First-principles data

V2SnPtS4Se4, 2D sheet / GGA-PBE (remark: doubtful: the cell and its end members may not have kept one structure) / enthalpy of mixing from the two-dimensional end members VSnS2Se2 and VPtS2Se2 of the same structure type: 5.518 meV/atom